| formula | symmetry | system | theory | remark | result |
|---|---|---|---|---|---|
| BaCdOPo | P63mc | - | vdW-DF2 | - | harmonic average of the effective mass of holes over crystal directions 0.176 mₑ; Voigt–Reuss–Hill shear modulus 15.63 GPa; Hill Young's modulus E_H 40.94 GPa; C11 62.87 GPa; C12 32.81 GPa |
| TaPt2SSe5 | P3m1 | biaxially strained by +0.8% in the (0001) plane | DFT (LDA) | - | average DOS within approximately ±0.2 eV of the Fermi level 0.291 states/eV per atom |
| HfZrCTe | P-6m2 | - | vdW-DF-C09 | - | average DOS within approximately ±0.2 eV of the Fermi level 0.229 states/eV per atom |
| ordered Mg0.5Zn0.5S0.75Se0.25 | P3m1 | uniaxial strain ε = +2% along [11-20] | DFT-r2SCAN | - | static ε_r 7.8 |
| ordered LuAl0.5Ga0.5WO6 | P-3 | - | PET-OMAD-S (machine-learned potential) | - | B_0 88 GPa |
| KGeO6I | P312 | uniaxial strain ε = -1.2% along [1-100] | r2SCAN+D3(BJ) | - | theoretical smallest direct gap 3.667 eV |
| BaRhInSn | R3m | - | SCAN | - | average DOS within approximately ±0.2 eV of the Fermi level 0.629 states/eV per atom; average Fermi velocity 4.650 10⁵ m/s |
| RbAg3Se2 | P-3m1 | - | MGGAC | - | theoretical VBM–CBM gap 2.18 eV |
| Zr2MoPd | P4/mmm | - | BEEF-vdW | - | cell volume per atom 18.9 Å³ per atom |
| CdMg2SSe2 | Imm2 | - | DFT-HSE06 | - | theoretical VBM–CBM gap 3.04 eV |
| ZnGa2GeO6 | P-3m1 | - | PET-MAD-S 1.6+D3(BJ) (machine-learned potential) | - | B_0 88 GPa |
| ordered Rb0.5Na0.5CdP | P4mm | - | r2SCAN+D4 | - | enthalpy of formation -0.39 eV atom⁻¹ |
| Zr3VCN | Imm2 | - | DFT-r2SCAN | - | cell volume per atom 15.4 Å³ per atom |
| Hf5TiFe4Ni2 | I4/mmm | - | AM05 | doubtful: it includes the strain energy of another functional's geometry | enthalpy of formation -0.35 eV atom⁻¹ |
| K2HfH6 | P-62m | +1.5% biaxial strain in the (0001) plane | DFT-PBEsol | - | frequency of the lowest Γ-point optical mode (negative values denote imaginary frequencies) 79.66 cm^-1; mean clamped-ion dielectric constant 3.813; directionally averaged long-wavelength refractive index 1.953; Δn (n_e − n_o) 0.181 |
| La4AsPBr4 | C2/m | - | r2SCAN+D3(BJ)-ATM | - | theoretical VBM–CBM gap 0.00 eV |
| CaMnRhP2 | I-4m2 | uniaxial strain ε = +0.5% along [100] | DFT-PBEsol | - | average DOS within approximately ±0.2 eV of the Fermi level 0.430 states/eV per atom; strain energy 0.278 meV per atom; uniaxial stress (+ tensile, − compressive) 1.193 GPa |
| MgIn2 | C2/c | - | DFT-r2SCAN | doubtful | cell volume per atom 24.0 Å³ per atom |
| B4NAs2Bi | I-4 | - | DFT-PBEsol | without LO-TO splitting | maximum zone-center phonon frequency (no LO-TO splitting) 798 cm^-1 |
| Pb2CdSnTe4 | R3m | - | BLYP | doubtful: it relaxed to a cell whose proportions differ from the given one's by over 8% | enthalpy of formation -0.38 eV atom⁻¹ |
| MgNi3Ag2 | P-3m1 | on the lattice of MgPd3Ag2 | DFT-HSE06 | - | theoretical VBM–CBM gap 0.00 eV |
| dititanium nitride | P-3m1 | using the Hf2N cell parameters | HSEsol | doubtful: a control may not isolate what it is meant to, or may not be quite as described | average DOS within approximately ±0.2 eV of the Fermi level 0.551 states/eV per atom |
| ordered Si0.5Ge0.5 | P4322 | uniaxial strain ε = -1.2% along [001] | DFT-PBEsol | - | cell volume per atom 21.2 Å³ per atom |
| Ag3SbS2Te2 | C2 | - | DFT-r2SCAN | doubtful: the gap is so narrow that the bands may be inverted | harmonic average of the effective mass of holes over crystal directions 0.610 mₑ |
| HfSc3Ta4Ga4 | I4mm | uniaxial strain ε = -1.5% along [100] | DFT-PBEsol | - | cell volume per atom 18.5 Å³ per atom |
| As3PS6 | Pm | - | DFT-r2SCAN | doubtful: it includes the strain energy of another functional's geometry | enthalpy of formation -0.08 eV atom⁻¹ |
| Co3Ni | Pm-3m | at 1.5 GPa | DFT-PBEsol | - | magnetic moment per atom 1.38 Bohr magnetons per atom |
| TiGeO4 | P21/c | - | DFT-r2SCAN | without LO-TO splitting | maximum zone-center phonon frequency (no LO-TO splitting) 821 cm^-1 |
| ordered AlP0.5Sb0.5 | P-4m2 | biaxially strained by -2% in the (110) plane | DFT-r2SCAN | - | strain perpendicular to the (110) plane 1.864 % |
| ScRhPd2 | P4/mmm | - | DFT (LDA) | - | average DOS within approximately ±0.2 eV of the Fermi level 0.997 states/eV per atom; average Fermi velocity 3.426 10⁵ m/s |
| Cu2TeF6 | P-31m | - | DFT-r2SCAN | - | theoretical smallest direct gap 1.037 eV |
| scandium orthoniobate | C2/m | biaxially strained by +1.6% in the (001) plane | DFT-HSE06 | - | cell volume per atom 13.9 Å³ per atom |